Simulation summary

crystal & symmetry & theory & remark & net magnetization [μB/atom] \\
\hline
orthorhombic barium titanium sulfide & Pnma & r2SCAN & - & 0.00 \\
hexagonal AlMo$_3$Hf$_3$As$_2$ & P$\bar{6}$2m & r2SCAN & the magnetic order is undecided & 0.00 \\